Simulation summary

amorphous SiO$_2$ with 4.1 Si-CH$_3$ groups/nm², reaction Ru(tmm)(CO)3 → Ru(tmm)(CO)2* + CO (Ru(tmm)(CO)3 = tricarbonyl(trimethylenemethane)ruthenium), supercell area 1.45 nm², p$_{gas}$ = 10 Pa
functional: transition-state theory on HSE06-D3(BJ)//r2SCAN+rVV10
remark: r2SCAN+rVV10 missed its lab check on sticking probabilities; may include the release of crowding strain; one patch of a glass that a learned potential made; the saddle may be that of another motion; the slab may have a lower form
log10 of the net rate per site in s⁻¹, ignoring competing reactions (150 °C): -12.9
log10 of the net rate per site in s⁻¹, ignoring competing reactions (250 °C): -10.1
log10 of the net rate per site in s⁻¹, ignoring competing reactions (350 °C): -8.1
log10 of the net rate per site in s⁻¹, ignoring competing reactions (450 °C): -6.7

C dangling bond (backed by three Si, a C adatom over a second-layer C) near the interface of SiO2 on the polar faces of 4H-SiC, 0.5 Å into the amorphous SiO2 from interface 1, the Si face, (0001), of 4H-SiC against SiO2, total charge 0, reaction: C• + H2 → C-H + H
functional: LC-ωPBE
remark: one path at one site in one model; the released atom ends up bonded, not free; the same calculation in HSE06 missed its lab check
forward barrier: 0.68 eV
reverse barrier: 3.09 eV
reaction energy (final less initial state): -2.41 eV

amorphous HfO2 with 6.7 OH per nm², reaction O-H* + Hf(NMe2)4 → O-Hf(NMe2)3* + HNMe2 (Hf(NMe2)4 = tetrakis(dimethylamido)hafnium) at a full inhibitor layer of benzenethiol (bound by PhSH + OH* → C6H5S* + H2O; 4.2 per nm²), 1.19 nm² cell
functional: ωB97M-V//r2SCAN+rVV10
remark: not checked against measurements; from a constrained structure, not a true saddle; one patch of a glass that a learned potential made
transition-state energy (relative to the separated reactants): 2.02 eV
activation barrier (from the adsorbed state): 2.85 eV
shift of the transition-state energy by the inhibitor (inhibited less uninhibited surface, each at its best site): 4.15 eV

reaction Mo((CH3)3CN)(N(CH3)2)2* → Mo(N(CH3)2)2* + (CH3)3CN* on Mo(321)
functional: harmonic transition-state theory on optB88-vdW//rev-vdW-DF2
remark: the same calculation in rev-vdW-DF2 missed its lab check on barriers
log10 of the forward rate constant in s⁻¹ (200 °C): 8.4
log10 of the forward rate constant in s⁻¹ (300 °C): 9.2
log10 of the forward rate constant in s⁻¹ (400 °C): 9.7
log10 of the backward rate constant in s⁻¹ (300 °C, per site at unit coverages): 1.5

gas-phase reaction MgCp(NH2) → MgCp + NH2
functional: CCSD(T)//PBE0-D3(BJ)
remark: not checked against measurements
bond dissociation enthalpy at 298 K: 349.1 kJ/mol

acac adsorbed on Sc/Si-terminated ScSi(010) (axes c < a < b), acac: acetylacetonate
functional: rev-vdW-DF2
remark: the program warned about an electronic state
net Bader charge on the adsorbate: -1.31 e
work function change on adsorption (one adsorbate per 1.16 nm²): 0.22 eV
highest harmonic wavenumber of the adsorbate: 3030 cm-1

Mo$_3$Si [Pm-3n, No. 223], random distribution of silicon vacancies, 25% of Si sites, equivalent to 6.2 per 100 total lattice sites
functional: LDA on PBEsol geometries
density of states at the Fermi level: 0.43 states/(eV atom)

Si–O bond cleavage in Si(OH)$_3$-OSi(OH)$_3$ (SiO$_2$ cluster model) by acetic acid in aqueous solution, plus 3 explicit H2O, etchant conc. 1 M, proceeding associatively
functional: ωB97M-V/SMD//B3LYP-D4
remark: this method missed its lab check
gas-phase electronic part of the Gibbs energy barrier at 25 °C: -23.6 kJ/mol
continuum solvation part of the Gibbs energy barrier at 25 °C: 25.6 kJ/mol
zero-point part of the Gibbs energy barrier at 25 °C: 11.2 kJ/mol
thermal enthalpy part of the Gibbs energy barrier at 25 °C: -4.1 kJ/mol
entropic (-TΔS) part of the Gibbs energy barrier at 25 °C: 63.7 kJ/mol

Si(100) (2×1) reconstructed surface with every dimer atom capped by one H, reaction Si-H* + Si2H6 → Si-SiH3* + SiH4, supercell area 1.18 nm², p$_{gas}$ = 10 Pa
functional: transition-state theory on optB88-vdW//r2SCAN+rVV10
remark: r2SCAN+rVV10 missed its lab check on sticking probabilities
Arrhenius activation energy of the reaction from the adsorbed state (250 °C): 2.21 eV
log10 of the rate constant of the reaction from the adsorbed state in s⁻¹ (250 °C): -8.9
log10 of the reverse rate constant in s⁻¹ (250 °C): -11.1
log10 of the reaction probability per collision (250 °C): -21.1

gaseous InMe(hfac), name: (hexafluoroacetylacetonato)(methyl)indium
functional: ωB97X-D3(BJ)
Hirshfeld charge on the In atom: 0.45 e
Hirshfeld charge on the methyl ligand: -0.11 e
Hirshfeld charge on the hexafluoroacetylacetonato ligand: -0.35 e
Hirshfeld spin population on the In atom: 0.69
Hirshfeld spin population on the methyl ligand: 0.24
Hirshfeld spin population on the hexafluoroacetylacetonato ligand: 0.07

monoclinic ZrO2 [P21/c], interstitial O, charge -1, spin 1/2, about C1 symmetry, nucleus: O with 2 O at 2.04 to 2.32 Å and 3 Zr at 2.11 to 2.36 Å, part of the defect and with the most spin
functional: DD-PBE0 on HSE06 geometries
remark: this charge is never the stable one
isotropic ¹⁷O hyperfine coupling a: -52.1 MHz
axial ¹⁷O hyperfine coupling b (A∥ = a + 2b): -95.3 MHz
quadrupole coupling eQVzz/h of ¹⁷O: -8.43 MHz
net spin on the atom (in its Voronoi cell): 0.589 electrons

gas-phase reaction cyclo[CH2CHCHCH2CHCHCHCH] → cyclo[CH2CHCHCHCHCHCHCH] + H
functional: a collision-limit estimate on ωB97M(2)//PBE0-D3(BJ) with Lindemann falloff
remark: not checked against measurements
log10 of an upper bound on the rate constant in s⁻¹ (300 °C, in 100 Pa of N2): -12.0

a-InGaZnO$_4$ at a low density of 5.53 g/cm³, Zn atom (bonded to 4 O at 1.88 to 2.20 Å), defect-free, melt-quenched sample 2
functional: LAK on r2SCAN geometries
remark: such values missed their lab check; a learned potential made the glass
quadrupole coupling C_Q of ⁶⁷Zn: 29.1 MHz

bare Ru(0001), reaction [C2H5O]* + Hf(MeCp)2Me(OMe) → Me* + [C2H5O]Hf(MeCp)2(OMe) (Hf(MeCp)2Me(OMe) = methoxo(methyl)bis(methylcyclopentadienyl)hafnium) at a full inhibitor layer of ethanol (bound by EtOH → C2H5O* + ½ H2; 5.7 per nm²), 1.57 nm² cell
functional: r2SCAN+rVV10
remark: an unconfirmed saddle
Bader charge of the reacting Ru atom at the transition state: 0.13 e
Bader charge of the reacting O atom at the transition state: -1.16 e
Bader charge of the reacting Hf atom at the transition state: 2.29 e
Bader charge of the reacting C atom at the transition state: -0.38 e

Al-terminated A15 Mo3Al(111) with a flat, clean surface, 1×1 surface unit cell
functional: r2SCAN + Boltzmann transport
remark: this method missed its lab check on pure metals
diffuseness 1 - p of electron scattering (share of drift momentum lost, 0 if specular): 1.154
added resistivity times thickness per surface of a thick film: 26.75 μΩ cm nm
diffuseness 1 - p of electron scattering (share of drift momentum lost, 0 if specular) (before relaxation): 1.183
added resistivity times thickness per surface of a thick film (if it were fully diffuse): 23.19 μΩ cm nm

h-BN [P63/mmc], Cu on B's site, in the growth that favours it most, with chemical potentials relative to the elements of 0 eV for Cu and -1.77 eV for B
functional: r2SCAN+rVV10 with HSE06 band edges
remark: not converged with the cell's size; not checked against measurements
formation energy with Fermi level at valence band top (charge +2): 5.99 eV
formation energy with Fermi level at valence band top (charge +1): 5.23 eV
formation energy with Fermi level at valence band top (charge 0): 5.78 eV
formation energy with Fermi level at valence band top (charge -1): 8.87 eV
formation energy with Fermi level at valence band top (charge -2): 13.25 eV
formation energy with Fermi level in mid gap: 5.78 eV

O$_2$_S in free-standing monolayer 1T-HfS$_2$
functional: dielectric-dependent range-separated hybrid r2SCAN
remark: a shallow level, mostly set by the cell's size; depends on the cell's size; one charge is never the lowest in HSE06 (negative U); such values missed their lab check
transition level above valence band (-1/-2): 1.07 eV
transition level below conduction band (-1/-2): 1.99 eV
transition level relative to the vacuum level (-1/-2): -6.43 eV

a-Ga-Zn-O (Ga:Zn = 5:1) containing an O_i defect, at a site where it rests at charge 0 as a peroxide ion, with O bonded to Ga at 1.82 Å, and O bonded to Zn at 1.92 Å, Ga at 1.92 Å
functional: DFT-r2SCAN
remark: a learned potential made the glass; not checked against measurements, and a related check on crystals missed; the RPA puts such levels lower in energy; one site in one model
transition level below conduction band (0/-2): 1.55 eV

homogeneous gas reaction in which Ni(PF$_3$)$_3$ oxidatively adds HI to afford NiHI(PF$_3$)$_3$
functional: transition-state theory with Eckart tunneling on ωB97M-V//ωB97X-D3(BJ)
remark: this method missed its lab check on rates; in ωB97M-V at 300 °C it's limited by collisions, so only an upper bound; overstated, as the saddle lies below the reactants; may be far slower at low pressure
log10 of the reaction probability per collision (100 °C, high-pressure limit): 0.0
log10 of the reaction probability per collision (200 °C, high-pressure limit): 0.0
log10 of the reaction probability per collision (300 °C, high-pressure limit): -0.2
log10 of the reaction probability per collision (400 °C, high-pressure limit): -0.5

neutral Sc atom interacting with a neutral Mn atom in vacuum, lowest-energy state found, zero impact parameter, as a function of c.m. collision energy
functional: scalar-relativistic Hartree-Fock
remark: not checked against measurements
distance of closest approach (at 10 eV): 1.557 Å
distance of closest approach (at 30 eV): 1.205 Å
distance of closest approach (at 100 eV): 0.909 Å
distance of closest approach (at 300 eV): 0.696 Å
distance of closest approach (at 1000 eV): 0.501 Å
distance of closest approach (at 3000 eV): 0.3341 Å

Cr-doped wurtzite AlN with Cr on 41.7% of cation sites, fully relaxed Al$_{28}$Cr$_{20}$N$_{48}$ supercell, one special quasi-random structure
functional: DFT-PBEsol
remark: not checked against measurements; an electronic state is unsure
lattice constant a: 3.139 Å
lattice constant c: 4.967 Å

oxidation of the In–P bond in the InP cluster model InCl$_2$(H$_2$O)-PH$_2$ by H$_2$O$_2$ in aqueous solution, 3 additional explicit water molecules, 1 M etchant, stepwise oxidation, alternative to the lowest pathway found
functional: LC-ωPBE-D3(BJ)/SMD//B3LYP-D4
remark: this method missed its lab check; the metal has fewer neighbors than in many solids, so may react far more easily than its film; the metal may hold too few waters; ωB97M-V's barriers on metals are below measured ones
Gibbs energy barrier at 25 °C (largest rise from the reactants or any minimum reached first): 136.3 kJ/mol

gas-phase reaction SbEt3 + HF → SbEt2F + C2H6
functional: CCSD(T)//PBE0-D3(BJ)
remark: not checked against measurements; the barrier from the reactants' complex may be much higher
activation enthalpy at 298 K (one step, from separated reactants): 141.4 kJ/mol

gas-phase reaction WCl5(OH) → WCl4(OH) + Cl
functional: a collision-limit estimate on PBE0-D3(BJ)
remark: not checked against measurements
log10 of an upper bound on the high-pressure rate constant in s⁻¹ (200 °C): -6.1
log10 of an upper bound on the high-pressure rate constant in s⁻¹ (300 °C): -2.0
log10 of an upper bound on the high-pressure rate constant in s⁻¹ (400 °C): 0.8